First-principles data

When Ga7AlP3As5 [Cm] (+0.8% biaxial strain in the (001) plane) is calculated with DFT-PBEsol, the longest distance from As to its first shell of neighbours is 2.472 Å and the strain normal to the (001) plane is -0.595 %.

We ran r2SCAN+D3(BJ) on TiBr4 [C2/c] (+2.4% biaxial strain in the (001) plane) and found that its lattice constant a is 12.57 Å, its lattice constant b is 7.720 Å, its lattice constant c is 6.273 Å, its density is 4.009 g/cm³, its mean distance to the nearest neighbour is 2.414 Å and its shortest distance from Ti to its first shell of neighbours is 2.345 Å. As measured, unstrained TiBr4 (β, Pa-3) has a density of 3.37 g/cm³ (298 K).

When the cobalt nickel silicide Co2Ni3Si10 [I4/mmm, No. 139] (-4.5% (001) biaxial strain, out-of-plane dimension fixed) is calculated with optB88-vdW, the density of states within about 0.4 eV of the Fermi level is 0.167 states/eV per atom.

We ran DFT-r2SCAN on the hafnium zirconium oxide HfZr3O8 [I-42m, No. 121] (pressurized to 6 GPa) and found that its volume is 10.9 Å³ per atom.

When HfWO5 [Pm] (+2.4% uniaxial strain along [001], other dimensions held) is calculated with DFT-r2SCAN, the energy relative to the unstrained cell is 4.782 meV/atom and the uniaxial stress, positive in tension is 4.571 GPa.

When GeZrO3 [Amm2] is calculated with DFT-PBE, the density is 4.837 g/cm³, the mean distance to the nearest neighbour is 1.958 Å, the lattice constant a is 4.040 Å, the lattice constant b is 5.839 Å, the lattice constant c is 6.166 Å and the mean distance from the Zr site to its 4 nearest neighbours is 2.040 Å.

We ran DFT-PBE on the barium tin zirconium oxide BaSnZr2O6 [Pmm2, No. 25] (under biaxial strain of -1.2% in the (010) plane) and found that its energy relative to the unstrained cell is 3.234 meV/atom and its mean in-plane stress, positive in tension is -2.814 GPa.

When the gallium aluminum nitride GaAlN2 [P3m1, No. 156] (+2.25% (0001) biaxial strain, out-of-plane dimension fixed) is calculated with DFT-PBE, the energy relative to the unstrained cell is 15.46 meV/atom and the mean in-plane stress, positive in tension is 9.513 GPa.